First-principles data

Q: What does WC give for the CuAl2-type Ta2Ni (100) surface (12.3 Å thick)?
A: The WF is 3.26 eV.

Task: estimate the rVV10 result for a sheet of orthorhombic SiSe [Cmc21, orthorhombic] (thickness of 2 layers).
Answer: ionization energy 4.85 eV

Q: What does HSE give for orthorhombic Ba4Ag3Cu [Pmm2, orthorhombic]?
A: The electronic density of states near the Fermi level (within about 0.4 eV) is 0.628 states/eV per atom.

Task: estimate the rVV10 result for monoclinic NbOBr2 [C2, monoclinic].
Answer: heat of formation -1.85 eV per atom

Q: What does GGA-PBEsol give for selenium replacing nitrogen (next to 1 In and 5 Sc) in tetragonal Sc2InN3 [P4/mmm, tetragonal] (1/24 substitution)?
A: The ΔE_sub is 2.69 eV.

Task: estimate the r²SCAN result for monoclinic Hf2ZrO [C2, monoclinic].
Answer: atomic volume 17.3 A^3/atom

Q: What does r²SCAN+rVV10 give for phosphorus replacing germanium (site 7 of 7) in monoclinic Ge7Si [Pm, monoclinic] (1/28 substitution)?
A: The ΔE_sub is 0.53 eV.

Task: estimate the r²SCAN+SOC result for boron replacing germanium in cubic Ge3P4 [P-43m, cubic] (1/24 substitution).
Answer: ΔE_sub 0.81 eV

Task: estimate the mBEEF result for lanthanum replacing barium (site 1 of 2) in six-layer hexagonal BaRuO3 (1/6 substitution) (remark: doubtful: it includes the strain energy of another functional's geometry).
Answer: ΔE_sub -1.62 eV

Task: estimate the r²SCAN+D3(BJ) result for a sheet of monoclinic In2Ga4Te3S3 [Cm, monoclinic] (layer number N = 1).
Answer: cleavage energy Ecl 0.28 J/m²

Task: estimate the HSE result for TiV3C2AsP [Cm] (remark: doubtful: it includes the strain energy of another functional's geometry).
Answer: heat of formation -0.85 eV per atom

Q: What does HSE give for a neutral B vacancy (next to 4 As) in Ga3B3NAs5 [P2] (24-atom cell, from the pure elements) (remark: doubtful)?
A: The E_f is 0.60 eV.

Q: What does MS-B86bl give for the hexagonal TiPdSi (10-10) surface [P-62m, hexagonal] (9.2 Å thick)?
A: The electronic density of states near the Fermi level (within about 0.2 eV) is 0.830 states/eV per atom.

Task: estimate the PET-OMAD-S+D3(BJ) (machine-learned potential) result for monoclinic Ba8Pd4TeS3 [C2/m, monoclinic].
Answer: B0 39 GPa

Q: What does r²SCAN give for tetragonal YSc4Pd5 [P4/mmm, tetragonal]?
A: The unit cell dimension a is 3.344 Å and the unit cell dimension c is 16.60 Å.

Q: What does r²SCAN give for monoclinic PbCd2Sn2Te5 [Cm, monoclinic]?
A: The volumetric mass density is 6.984 g cm⁻³, the mean nearest-neighbour (NN) spacing is 3.057 Å, the unit cell dimension a is 14.00 Å, the lattice constant b is 6.335 Å, the unit cell dimension c is 9.875 Å and the conventional unit cell angle β is 134.8 deg.